hexagonal Ga1 Ir3 Y2 [P6₃/mmc], neutral antisite Y on the Ir sublattice (Y_Ir), supercell size: 36 atoms by r²SCAN+D3(BJ)-ATM+SOC -> N(E) within ~0.4 eV of E_F 0.621 states/eV per atom
orthorhombic P2 Sc3 [Pnma], P-site As (As_P) (8-fold site), As doping level: 12.5% by r²SCAN -> N(E) within ~0.4 eV of E_F 0.683 states/eV per atom
Zn4RuO6 [R-3c] by r²SCAN -> average volume per atom 11.7 Å³ per atom
hexagonal La3 Sn3 Y2 [P6₃/mcm], neutral antisite Y on the Sn sublattice (Y_Sn), 32-atom cell, chemical potentials of the pure elements by PBEsol -> formation energy 2.56 eV
hexagonal C1 S1 Y2 [P6₃/mmc] by r²SCAN+rVV10 -> CBM effective mass 0.24 m₀
In5AlAs6 [R3], neutral Cu interstitial, 24-atom cell, from the pure elements by r²SCAN+rVV10 (remark: doubtful) -> formation energy 1.85 eV
orthorhombic strontium selenite [Pnma], Se-site Zr (Zr_Se), on 1 of 8 sublattice sites by HSE06 -> substitution energy -5.30 eV
orthorhombic Ag1 Au2 In16 Ni5 [I222] by SevenNet-l3i5 (machine-learned potential) -> max. Γ phonon freq. (computed cell) 167.4 cm-1, energy relative to the composition-weighted average of Ag₃AuIn₈ and Ni₃AuIn₈ in their Ibam forms 5.927 meV atom⁻¹
pyrite-type iron ditelluride (001) [Pa-3], 12.4 Å slab by HSE06 -> calculated minimum vertical band gap 1.549 eV
Na4AgCl5 [R-3m] by PBEsol -> static dielectric constant κ 6.9
CsKZnSn [Ama2], neutral Cs vacancy, 32-atom cell by HSE06 -> calculated maximum gap around the Fermi energy 0.906 eV, calculated E_gap (HOMO-LUMO) 0.000 eV
orthorhombic ordered Mg₀.₅Zn₀.₅O [Pmm2], neutral Zn vacancy defect (Vac_Zn) (site 1 of 3), supercell size: 32 atoms by CAM-B3LYP (remark: doubtful) -> calculated maximum gap around the Fermi energy 3.498 eV [observed: Mg0.5Zn0.5O (alloy): band gap = 4.5 eV (film)]
tetragonal Co3 Ge4 La4 N4 Pd1 [I-42m] by PBEsol+DMFT -> long-time d-shell moment in the paramagnet (maximum over sites) 0.170 μB, largest instantaneous d-shell magnetic moment 1.416 μB, effective mass enhancement 1.228
Ru4Zn2GaGe [P4/mmm], Al substituting for Ge, 1 in 4 by PBEsol -> N(E) within ~0.4 eV of E_F 1.013 states/eV per atom
tetragonal Ag3 Ga1 Sr1 (100) [I4mm], 7.0 Å slab by HISS -> calculated VBM–CBM gap 0.00 eV
tetragonal Al1 Pd2 Pt1 (101) [I4/mcm], 4.4 Å slab by HSE06 -> calculated VBM–CBM gap 0.00 eV
tetragonal Cr1 Fe3 V4 [P4/mmm] by r²SCAN (remark: doubtful) -> N(E) within ~0.4 eV of E_F 0.657 states/eV per atom, electron spin polarization in an energy window around E_F 10.03 %, largest atomic spin magnetic moment 2.602 μB
monoclinic Hf1 Se8 Ta1 Zr2 [P2/m] by LDA -> N(E) within ~0.4 eV of E_F 0.334 states/eV per atom
tetragonal Al1 Mo1 Ta1 Ti1 (110) [P4mm], 9.2 Å slab by rev-vdW-DF2 -> N(E) within ~0.2 eV of E_F 0.834 states/eV per atom
tetragonal ordered Mg₀.₅Zn₀.₅Zr₂ [P4/mmm] by SevenNet-l3i5 (machine-learned potential) -> ΔE_f -0.07 eV atom⁻¹
La14InSn [P4/mmm], neutral La vacancy (site 2 of 5), 32-atom cell, from the pure elements by PBEsol -> formation energy 1.53 eV
Cu2AlBS4 [I-4], Zn substituting for Al, 1 in 4 by HSE06 (remark: doubtful) -> net spin magnetization integrated over the cell 0.250 μB, largest atomic spin magnetic moment 0.019 μB
tetragonal Fe1 Mn2 Ni1 (100) [I-4m2], 5.2 Å slab by PBEsol (remark: doubtful) -> magnetic moment per atom 0.96 Bohr magnetons per atom
tetragonal ordered AlP₀.₈Sb₀.₂ [I-4], neutral antisite Al on the Sb sublattice (Al_Sb), supercell size: 40 atoms by rev-vdW-DF2 (remark: doubtful) -> calculated maximum gap around the Fermi energy 0.488 eV
rhombohedral Ba1 P2 Zr1 [R-3m], neutral Zr vacancy defect (Vac_Zr), supercell size: 28 atoms by HSE06 (remark: doubtful: the average over energy may be far from the value at the Fermi level itself, and can even change the other way) -> N(E) within ~0.4 eV of E_F 0.402 states/eV per atom
tetragonal Hf1 N2 Zn1 [I-42d], neutral antisite Hf on the Zn sublattice (Hf_Zn), supercell size: 32 atoms by PBEsol (remark: doubtful: the moment doesn't fit the electron count, so bands are partly filled on this k-mesh) -> net spin magnetization integrated over the cell 1.053 μB, largest atomic spin magnetic moment 0.069 μB
Y2Sc5InN8 [P4/mmm], neutral In-on-Sc antisite (site 2 of 2), 32-atom cell, from the pure elements by HSE06 (remark: doubtful: it includes the strain energy of another functional's geometry) -> formation energy 4.76 eV
rhombohedral As2 Cs4 Zn1 (11-20) [R-3m], 15.4 Å slab by HISS+SOC (remark: doubtful: it includes the strain energy of another functional's geometry) -> surface energy 0.22 J/m^2
tetragonal Dy1 Ni1 Sb2 (100) [P4/nmm], 4.3 Å slab by PBEsol+SOC -> N(E) within ~0.2 eV of E_F 2.200 states/eV per atom, largest atomic spin magnetic moment 4.403 μB, magnitude of the largest atomic orbital magnetic moment 2.855 μB
cubic In1 Y2 Zn1 [Fm-3m] by r²SCAN+SOC -> ΔE_f -0.52 eV atom⁻¹
TiSn2TaSe8 [C2/m], neutral Se vacancy (site 1 of 4), 24-atom cell, from the pure elements by SCAN+rVV10 (remark: doubtful: it includes the strain energy of another functional's geometry) -> formation energy 1.41 eV
orthorhombic ordered In₀.₂₅Ga₀.₇₅As [Pmm2] by PBEsol -> calculated E_gap (HOMO-LUMO) 0.072 eV